{"compound": "LiCrTe2", "space_group": "R-3m", "method": "r2SCAN+rVV10", "magnetic moment [μB/atom]": 0.0}
{"compound": "GdSn2TaV8O28", "space_group": "P2_1/c, #14", "method": "r2SCAN meta-GGA", "remark": "the magnetic order is undecided", "magnetic moment [μB/atom]": 0.2}
{"compound": "MnSe", "space_group": "P6_3mc, #186", "method": "r2SCAN+rVV10", "magnetic moment [μB/atom]": 0.0}
{"compound": "Ta12C11As2", "space_group": "P-3m1, #164", "method": "r2SCAN meta-GGA", "magnetic moment [μB/atom]": 0.0}
{"compound": "ordered AgAlSe1.5S0.5", "space_group": "C2, #5", "method": "r2SCANh", "magnetic moment [μB/atom]": 0.0}
{"compound": "Ba2Bi2O5", "space_group": "Pnma, #62", "method": "r2SCAN meta-GGA", "magnetic moment [μB/atom]": 0.0}
{"compound": "Hf2N2Po", "space_group": "Immm", "method": "r2SCAN meta-GGA", "magnetic moment [μB/atom]": 0.0}
{"compound": "Ni29Al5P5", "space_group": "Pmmm, #47", "method": "r2SCAN meta-GGA", "remark": "the magnetic order is undecided", "magnetic moment [μB/atom]": 0.0}
{"compound": "KCo2Al9", "space_group": "P6/mmm", "method": "DFT (PBEsol)", "magnetic moment [μB/atom]": 0.0}
{"compound": "CrSn3Ge12Te16", "space_group": "R3m, #160", "method": "r2SCAN meta-GGA", "remark": "the magnetic order is undecided", "magnetic moment [μB/atom]": 0.1}
{"compound": "Mg3Pt5B", "space_group": "Pmc2_1, #26", "method": "r2SCAN meta-GGA", "magnetic moment [μB/atom]": 0.0}
{"compound": "NaAlI4", "space_group": "Pnma, #62", "method": "r2SCAN+rVV10", "magnetic moment [μB/atom]": 0.0}
{"compound": "ordered Sr0.5Ca0.5SO4", "space_group": "Amm2, #38", "method": "r2SCAN+rVV10", "magnetic moment [μB/atom]": 0.0}
{"compound": "Y11Ga20SbO48", "space_group": "C2, #5", "method": "r2SCANh", "magnetic moment [μB/atom]": 0.0}
{"compound": "InAlTe2", "space_group": "I-42d", "method": "r2SCAN+rVV10", "magnetic moment [μB/atom]": 0.0}
{"compound": "Ga2TiSe4", "space_group": "P3m1, #156", "method": "HSE06 hybrid DFT", "magnetic moment [μB/atom]": 0.0}
{"compound": "SnTeO4F2", "space_group": "P2/c, #13", "method": "r2SCAN+rVV10", "magnetic moment [μB/atom]": 0.0}
{"compound": "gamma-Si3N4", "space_group": "Fd-3m, #227", "method": "r2SCAN+rVV10", "magnetic moment [μB/atom]": 0.0}
{"compound": "IrAl3", "space_group": "P6_3/mmc, #194", "method": "r2SCAN meta-GGA", "magnetic moment [μB/atom]": 0.0}
{"compound": "Tm3Ru", "space_group": "Pnma", "method": "r2SCAN meta-GGA", "remark": "4f moments left out", "magnetic moment [μB/atom]": 0.0}
{"compound": "NaSrPd4Si4", "space_group": "P4/mmm", "method": "revTPSS", "magnetic moment [μB/atom]": 0.0}
{"compound": "ordered Mg0.5Cd0.5S", "space_group": "P4/mmm, #123", "method": "r2SCAN+rVV10", "magnetic moment [μB/atom]": 0.0}
{"compound": "ordered Zr0.25Ti0.75N", "space_group": "Pm-3m, #221", "method": "r2SCAN meta-GGA", "magnetic moment [μB/atom]": 0.0}
{"compound": "LiV2SbOF14", "space_group": "Cc", "method": "r2SCAN+U+rVV10", "magnetic moment [μB/atom]": 0.0}